Simulation summary

With r²SCAN+rVV10 and HSE06, we obtain for Rb3NiO2 (P42/mnm) a static dielectric constant ε0 of 12.
Calculations on C8H8CoN4O2S2 (No. 14) with r²SCAN+rVV10 yield a F_vib(50 K) of 179 meV atom⁻¹, a F_vib(100 K) of 178 meV atom⁻¹, a F_vib(200 K) of 171 meV atom⁻¹, a F_vib(298 K) of 159 meV atom⁻¹, a F_vib(600 K) of 101 meV atom⁻¹ and a F_vib(1000 K) of -17 meV atom⁻¹.